compound  space group  functional  electronic DOS in a window of about ±0.2 eV centered on the Fermi energy [states/eV per atom]
AlGaSe2Te  R3m  PBE+D3(BJ)  0.252